{"compound": "Au2Zn2In", "space_group": "I4/mmm", "system": "neutral Zn_In center, 25-atom cell, μ_i = μ_i(pure element)", "method": "TM", "remark": "doubtful: it includes the strain energy of another functional's geometry", "ΔE_f [eV]": 0.59}
{"compound": "Ca2H3Br", "space_group": "P-3m1", "system": "neutral Ca_i center, 54-atom cell, μ_i = μ_i(pure element)", "method": "PBEsol", "ΔE_f [eV]": 4.69}
{"compound": "Ta2Ru5Al3", "space_group": "P-1", "system": "neutral Al_Ta center, 30-atom cell, μ_i = μ_i(pure element)", "method": "SG4", "remark": "doubtful: it includes the strain energy of another functional's geometry", "ΔE_f [eV]": 0.15}
{"compound": "Mg2Zn4SeTe5", "space_group": "P3m1", "system": "neutral Zn_Te center (site 5 of 5), 36-atom cell, μ_i = μ_i(pure element)", "method": "PBEsol", "remark": "doubtful", "ΔE_f [eV]": 3.74}
{"compound": "Y8Te", "space_group": "P-62m", "system": "neutral Te_i center, Y-rich limit, 27-atom supercell", "method": "HSE06", "remark": "doubtful: it includes the strain energy of another functional's geometry", "ΔE_f [eV]": 2.37}
{"compound": "SrGa2Al6", "space_group": "P4/mmm", "system": "neutral V_Ga center, 36-atom cell, μ_i = μ_i(pure element)", "method": "LDA", "remark": "doubtful: it includes the strain energy of another functional's geometry", "ΔE_f [eV]": 0.88}
{"compound": "Y3Pd2Zn", "space_group": "P-3m1", "system": "neutral V_Y center (next to 4 Pd and 4 Zn), 36-atom cell, μ_i = μ_i(pure element)", "method": "r2SCAN", "ΔE_f [eV]": 1.86}
{"compound": "Mg3Pt2Au", "space_group": "P4/mmm", "system": "neutral V_Pt center, 54-atom cell, μ_i = μ_i(pure element)", "method": "PET-OMat-S (machine-learned potential)", "ΔE_f [eV]": 1.83}
{"compound": "ordered PbS0.4Se0.4Te0.2", "space_group": "Cm", "system": "neutral S_Se center (site 2 of 2), 30-atom cell, μ_i = μ_i(pure element)", "method": "r2SCAN+rVV10", "remark": "doubtful: it includes the strain energy of another functional's geometry", "ΔE_f [eV]": -0.02}
{"compound": "VPt6Pd", "space_group": "P4/mmm", "system": "neutral v_Pt center (next to 2 Pd, 8 Pt and 2 V), 32-atom cell, μ_i = μ_i(pure element)", "method": "HSE06", "remark": "doubtful: it includes the strain energy of another functional's geometry", "ΔE_f [eV]": 1.51}
{"compound": "In5AlAs6", "space_group": "P31m", "system": "neutral As vacancy (site 1 of 3), 36-atom cell, from the pure elements", "method": "PBEsol", "remark": "doubtful", "ΔE_f [eV]": 2.54}
{"compound": "SrNiGa3", "space_group": "I4mm", "system": "neutral B interstitial, 25-atom cell, from the pure elements", "method": "BEEF-vdW", "remark": "doubtful: it includes the strain energy of another functional's geometry", "ΔE_f [eV]": 1.65}
{"compound": "MgRh2NiN", "space_group": "P4/mmm", "system": "neutral N vacancy, 30-atom cell, from the pure elements", "method": "HSE06", "remark": "doubtful: it includes the strain energy of another functional's geometry", "ΔE_f [eV]": 0.18}
{"compound": "ordered In0.125Ga0.625Al0.25Sb", "space_group": "P1", "system": "neutral V_Al center (site 1 of 2), 32-atom cell, μ_i = μ_i(pure element)", "method": "optB88-vdW", "remark": "doubtful: it includes the strain energy of another functional's geometry", "ΔE_f [eV]": 1.44}
{"compound": "BaHgSnS4", "space_group": "Ama2", "system": "neutral Sn_Hg center, 28-atom cell, μ_i = μ_i(pure element)", "method": "PBEsol", "ΔE_f [eV]": -0.10}
{"compound": "La2Cu3Ge", "space_group": "Fmmm", "system": "neutral V_Ge center, 36-atom cell, μ_i = μ_i(pure element)", "method": "LDA", "remark": "doubtful: it includes the strain energy of another functional's geometry", "ΔE_f [eV]": 2.27}